DFT results

| Compound | Case | Theory | Remark | Result |
|---|---|---|---|---|
| bare Cu(111) surface | reaction [C5H4N]* + Hf(NEtMe)4 → NEtMe* + [C5H4N]Hf(NEtMe)3* (Hf(NEtMe)4 = tetrakis(ethylmethylamido)hafnium) at a full inhibitor layer of pyridine (bound by pyridine → C5H4N* + ½ H2; 4.7 per nm²), less one molecule per cell,, 1.48 nm² supercell, gas pressure 10 Pa | transition-state theory on r²SCAN+rVV10 | not checked against measurements; a surface atom is drawn up, over an unknown barrier; from a constrained structure, not a true saddle; the final products' energy is unknown; with estimated vibrations | log10 of the net rate per site in s⁻¹, ignoring competing reactions (150 °C) -28.1; log10 of the net rate per site in s⁻¹, ignoring competing reactions (250 °C) -23.6; log10 of the net rate per site in s⁻¹, ignoring competing reactions (350 °C) -20.4 |
| amorphous Si3N4 with 4.3 NH2 and 4.3 NH per nm² | reaction [C2H3O2]* + HfCpCl3 → Cl* + [C2H3O2]Hf(C5H5)Cl2 (HfCpCl3 = trichloro(cyclopentadienyl)hafnium) at a full inhibitor layer of acetic acid (bound by AcOH + NH2* → C2H3O2* + NH3; 4.3 per nm²), 1.16 nm² cell, gas at 10 Pa | transition-state theory on rev-vdW-DF2//r²SCAN+rVV10 | not checked against measurements; from a constrained structure, not a true saddle; its edge-sharing tetrahedra may be unusually reactive; one patch of a glass that a learned potential made; the slab has a lower form; the true top may be higher; with estimated vibrations | log10 of the net rate per site in s⁻¹, ignoring competing reactions (150 °C) -10.0; log10 of the net rate per site in s⁻¹, ignoring competing reactions (250 °C) -8.8; log10 of the net rate per site in s⁻¹, ignoring competing reactions (350 °C) -7.9 |
| pristine TiN(100) | reaction Mo(NtBu)2(NMe2)2 → Mo(NtBu)2(NMe2)* + NMe2* (Mo(NtBu)2(NMe2)2 = bis(tert-butylimido)bis(dimethylamido)molybdenum) at a full inhibitor layer of bis(dimethylamino)dimethylsilane (bound by SiMe2(NMe2)2 → SiC4H12N* + C2H6N*; 1.1 per nm²), less one molecule per cell,, 1.78 nm² supercell, gas pressure 10 Pa | transition-state theory on optB88-vdW//r²SCAN+rVV10 | not checked against measurements; an unconfirmed saddle; with estimated vibrations | log10 of the net rate per site in s⁻¹, ignoring competing reactions (150 °C) -6.6; log10 of the net rate per site in s⁻¹, ignoring competing reactions (250 °C) -2.8; log10 of the net rate per site in s⁻¹, ignoring competing reactions (350 °C) -0.5 |
| a-Ta₂O₅ with a surface OH coverage of 4.7 per nm² | reaction HfI4 → HfI3* + I*, 1.27 nm² supercell, gas pressure 10 Pa | transition-state theory on r²SCAN+rVV10 | this method missed its lab check on sticking probabilities; a lower path may exist; includes a surface proton's move; one patch of a glass that a learned potential made; the product can fall back, so it assumes a further step that takes 1 s; the saddle covers only part of the step; the slab has a lower form; with estimated vibrations | log10 of the net rate per site in s⁻¹, ignoring competing reactions (150 °C) -6.5; log10 of the net rate per site in s⁻¹, ignoring competing reactions (250 °C) -5.5; log10 of the net rate per site in s⁻¹, ignoring competing reactions (350 °C) -4.9; log10 of the net rate per site in s⁻¹, ignoring competing reactions (450 °C) -4.4 |